Q: What does HSE06 give for the (010) CaPb2Te3 surface in Immm (16.0 Å slab)?
A: The CBM depth below vacuum is 3.21 eV.

Task: estimate the BEEF-vdW result for the (001) SrTeO4 surface in P2/c (10.6 Å slab).
Answer: CBM depth below vacuum 4.64 eV

Q: What does r²SCAN give for the (11-20) AcCuF6 surface in R-3m (10.7 Å slab)?
A: The CBM depth below vacuum is 7.86 eV.

Task: estimate the OFR2 result for the (010) surface of BaSn5Te6 in C2/m (13.6 Å film).
Answer: CBM depth below vacuum 4.23 eV

Task: estimate the MS-PBEl result for the (010) Li5ReN4 surface in Pmmn (6.7 Å slab).
Answer: CBM depth below vacuum 1.22 eV

Task: estimate the GGA-PBEsol result for a (001)-oriented film of Sr2NF (≈13 Å thick, F → Cl substitution at the outermost F sites).
Answer: CBM depth below vacuum 1.99 eV

Task: estimate the r²SCAN result for the (010) SrAu2SnS4 surface in I222 (15.2 Å slab).
Answer: CBM depth below vacuum 4.07 eV

Q: What does WC give for the (001) KScTi2O6 surface in C2/c (5.9 Å slab)?
A: The CBM depth below vacuum is 1.94 eV.

Q: What does r²SCAN give for the (100) FrGaS2 surface in C2/c (10.3 Å slab)?
A: The CBM depth below vacuum is 2.18 eV.

Task: estimate the GGA-PBEsol result for the (100) surface of InGaTe3 in C2 (19.1 Å film) (remark: doubtful: the cell's symmetry or starting geometry may have kept it from a lower structure).
Answer: CBM depth below vacuum 4.56 eV

Task: estimate the HSE06+D3 result for a 2D form of MgVI4 in P2/m (1-layer-thick film).
Answer: CBM depth below vacuum 2.76 eV

Q: What does r2SCAN+D3(BJ) give for the (100) tetragonal CsSrCl3 surface (11.6 Å slab)?
A: The CBM depth below vacuum is 1.70 eV.